First-principles data

We ran rev-vdW-DF2 on hexagonal Ga<sub>4</sub>TeSe<sub>3</sub> (space group P6<sub>3</sub>mc) (+0.5% uniaxial strain along [1-100]) and found that its CBM effective mass is 0.07 m0.
We ran DFT (LDA) on orthorhombic MgPbSeTe (space group Pmn2<sub>1</sub>) and found that its CBM effective mass is 0.25 m0.